compound	space group	measured	theory	modulus of elasticity in shear [GPa]	E [GPa]
Hf3 O12 Sr4 Ti1	P-1, #2	-	DFT-r2SCAN	94	238
CaNi2Fe(PO4)3	Imma	-	r2SCAN+U	66	167
In2 N1 Sr6	Fm-3m, #225	-	DFT-r2SCAN	17	41
lithium arsenate	Pmn21, #31	-	DFT-r2SCAN	41	103
indium oxide	Pbcn, #60	In2O3 (phase not stated): Young's modulus = 160.03 GPa (film, 298 K, crystallised by plasma bombardment at -800 V bias, on glass, 30 nm indentation depth, nanoindentation)	DFT-r2SCAN	75	198
Ba2 Pt1 Si3	Fmmm, #69	-	DFT-r2SCAN	40	100
Y10Pb3Sn3	P-62m	-	DFT-r2SCAN	46	112
Au1 Ni2 Pr2	Cmmm, #65	-	DFT-r2SCAN	25	69
Cd1 Rh2 Sc1	Fm-3m, #225	-	DFT-r2SCAN	60	160
B2 Nb1 W1	Amm2, #38	-	DFT-r2SCAN	208	511
Mo1 Ni3	Pmmn, #59	-	r2SCAN+rVV10	102	270
Al1 Sn1 V6	Pm-3, #200	-	DFT-r2SCAN	67	170